Calculated properties

At the HSE06 on r2SCAN geometries level, a Zn atom (bonded to 4 O at 1.91 to 1.98 Å) in low-density amorphous structure of InGaZnO4 at 5.53 grams per cubic centimetre (defect-free, quenched sample 6) (remark: such values missed their lab check; a learned potential made the glass; the sign means little, as η is near 1) shows a ⁶⁷Zn quadrupole coupling C_Q (eQV_zz/h) of -13.3 MHz.